We ran r2SCAN+U on La₂NiOsO₆ (R3̄, rhombohedral) and found that its hole eff. mass (ab plane) is 11 m_e and its effective mass of holes in the c direction is 2.7 m_e.

When CaAg₂F₄ (Cmmm, orthorhombic) is calculated with DFT (r2SCAN), the effective mass of holes in the c direction is 0.85 m_e and the effective hole mass parallel to a is 1.3 m_e.

We ran r2SCAN+rVV10 on Ca₃MgTe₄ (Cmmm, orthorhombic) and found that its effective hole mass parallel to a is 0.59 m_e, its m*_h,b is 0.66 m_e and its effective mass of holes in the c direction is 0.70 m_e.

We ran DFT (r2SCAN) on Li₂LaPrO₂Te₂ (P4mm, tetragonal) and found that its hole eff. mass (ab plane) is 0.44 m_e and its effective mass of holes in the c direction is 1.7 m_e.